Formula; Space group; System; Method; Remark; Result
Y2BiCu3O6; C2/m; -; LDA; -; hole effective mass (harmonic mean over directions) 1.833 mₑ
tetragonal FrLiPo; P4/nmm, no. 129; neutral Cuᵢ defect, 24-atom cell; r2SCAN; -; largest atomic shift in the host crystal 0.232 Å
rhombohedral Li-Zr-Cu-Au compound LiZrCuAu₃; R3m, no. 160; -; r2SCAN; -; atomic volume 17.4 Å³/atom
tetragonal Sc-Ir-Pt compound Sc₅IrPt₄; P4/mmm, no. 123; neutral V_Pt defect (14-fold site), 40-atom cell, from the pure elements; PBEsol; -; energy of formation 2.39 eV
orthorhombic Pd-Au compound Pd₄Au₅; Immm, no. 71; (010) slab, 8.5 Å film; mTASK; -; WF 4.22 eV
WMoSSe2Te; P3m1; neutral S-on-W antisite (next to 6 Se), 48-atom cell, from the pure elements; MACE-MPA-0+D3(BJ) (machine-learned potential); -; energy of formation 3.90 eV
TaVMo6; P4/mmm; Hf substituting for Ta, 1 in 4; optB88-vdW; -; density of states within about 0.4 eV of the Fermi energy 0.582 states/eV per atom
cubic Ti₄C₃O; Pm-3m, no. 221; -; HSE06; doubtful: it includes the strain energy of another functional's geometry; formation energy from the elements -1.46 eV per atom
tetragonal rubidium strontium antimonide RbSrSb; P4/nmm, no. 129; Bi_Sb defect, 1 in 8; HSE06; -; "a 5.686 Å; lattice parameter c 8.596 Å; mean distance between the dopant and its 5 nearest neighbours 3.435 Å; atomic volume change ΔΩ/Ω_0 0.563 %"
monoclinic zirconium titanium selenide ZrTiSe₄; C2/m, no. 12; -; r2SCAN; doubtful: the average over energy may be far from the value at the Fermi level itself, and can even change the other way; density of states within about 0.4 eV of the Fermi energy 0.177 states/eV per atom
InYGa; P-62m; -; rVV10; -; computed bandgap 0.00 eV
L10 iron platinum; -; Cu_Fe defect, 1 in 16; r2SCAN; -; energy of substitution 0.32 eV
monoclinic Ca-La-Ru compound CaLa₂Ru; C2/m, no. 12; (100) slab, 18.8 Å film; r²SCAN+SOC; -; density of states within about 0.2 eV of the Fermi energy 0.743 states/eV per atom
orthorhombic tin germanide SnGe₁₃; Imm2, no. 44; neutral V_Ge defect (site 1 of 7), 28-atom cell; r2SCAN; -; density of states within about 0.4 eV of the Fermi energy 0.146 states/eV per atom
orthorhombic Rh-Ni-Pt compound Rh₃Ni₂Pt₂; Cmcm, no. 63; -; PET-OMat-S (machine-learned potential); -; formation energy from the elements -0.02 eV per atom
monoclinic BaSrCaTaO₆; Cm, no. 8; -; SevenNet-0 (machine-learned potential); -; highest Γ-point phonon frequency of the simulation cell 708.1 cm-1
cubic barium uranium manganese oxide Ba₂UMnO₆; Fm-3m, no. 225; -; HSE06; doubtful; computed width of the largest electronic gap close to E_F 1.782 eV
ZrSSe; Pnma; (010) surface, 5.8 Å film; r2SCAN; -; computed minimum direct band gap 0.961 eV
orthorhombic calcium tin sulfide CaSn₂S₅; Pmmn, no. 59; -; r²SCAN+rVV10; -; "computed width of the largest electronic gap close to E_F 1.612 eV; computed energy gap between occupied and unoccupied states 1.612 eV"
Ca2Sn2AsP; -; (110) film, about 12 Å thick; LDA; -; computed bandgap 0.00 eV
orthorhombic rubidium zinc sulfide Rb₂Zn₃S₄; Ibam, no. 72; Sb_S defect, 1 in 16; r2SCAN; -; "total spin moment per cell 1 μ_B; largest local spin magnetic moment μ_spin 0.317 μ_B"
Ba2MgGa7; P-4m2; Ag substituting for Mg, 1 in 4; LDA; -; density of states within about 0.4 eV of the Fermi energy 0.319 states/eV per atom
CdHg3S2SeTe; Amm2; -; r2SCAN; -; mixing energy relative to Cd₄S₂SeTe and Hg₄S₂SeTe in the Amm2 structure 9.887 meV atom⁻¹
rhombohedral ZrTeHI; R3m, no. 160; -; rVV10; -; electron effective mass m* 0.65 mₑ
orthorhombic Ti-Pd-Al compound Ti₃PdAl₂; Cmmm, no. 65; (100) slab, 3.8 Å film; PBEsol; -; E_surf 1.98 J/m2
rhombohedral zinc cadmium tin oxide ZnCdSn₂O₆; R32, no. 155; -; r2SCAN; -; formation energy from the elements -1.68 eV per atom
Ga₄TeSeS₂; -; neutral V_Ga defect (next to 1 Ga, 2 S and 1 Se) in a sheet, 32-atom cell; PBEsol; doubtful; WF 5.96 eV
PdSe₆I₂; -; 2D slab; HSE06+D3(BJ); -; CBM depth below vacuum 4.21 eV
TaVO5; Pnma; In substituting for V, 1 in 4; mBEEF; -; "total spin moment per cell 2 μ_B; largest local spin magnetic moment μ_spin 0.613 μ_B"
orthorhombic Sr-La-Co compound SrLaCo; Cmcm, no. 63; (100) slab, 7.8 Å film; r2SCAN; -; E_surf 0.59 J/m2
Cu3Au-type Mn₃Ge; -; Re_Mn defect, 1 in 24; SevenNet-l3i5 (machine-learned potential); -; energy of substitution -0.11 eV
Mg2Sc3Cu; P4/mmm; (110) surface, 4.6 Å film; LDA; doubtful: it includes the strain energy of another functional's geometry; E_surf 1.18 J/m2